Simulation summary

When NiCuSn in #139 is calculated with GGA-PBEsol, the E_f is -0.15 eV atom⁻¹. When ordered Mg0.4Zn0.6O in #139 is calculated with rigid-ion Morse (force field), the average volume per atom is 9.2 Å³ per atom. We ran r2SCAN meta-GGA on HfMoN2 in #51 and found that its average volume per atom is 10.8 Å³ per atom. When Be3Cd2Zn2Te7 in #160 is calculated with r2SCAN meta-GGA, the orientationally averaged effective hole mass (harmonic average) is 0.397 mₑ. We ran r2SCAN meta-GGA on LuZrPSe in #160 (constrained to the ScZrPSe lattice) and found that its N(E) within ~0.2 eV of EF is 0.269 states/eV per atom, its mean Fermi velocity ⟨vF⟩ is 3.568 10⁵ m/s, its orientationally averaged unscreened plasma frequency is 2.344 eV, its unscreened plasma energy in the basal plane is 2.639 eV, its ωp ∥ c is 1.597 eV and its orientationally averaged ρλ figure of merit is 41.64 10⁻¹⁶ Ω m². We ran r²SCAN+D3(BJ)-ATM on Cs2AgGaF6 in #225 and found that its E_f is -2.72 eV atom⁻¹. When Co4Al3Si in #229 is calculated with r2SCAN meta-GGA, the N(E) within ~0.4 eV of EF is 0.379 states/eV per atom, the spin polarization P close to the Fermi level is 54.53 %, the largest normal-mode wavenumber at the simulation cell's Brillouin-zone center is 416.4 cm⁻¹, the maximum local spin moment is 0.547 μ_B and the mixing energy relative to CoSi and CoAl in the Pm-3m structure is -45.41 meV per atom. When Cd3Zn2S4Te in #160 is calculated with vdW-DF-cx, the CBM effective mass is 0.12 mₑ.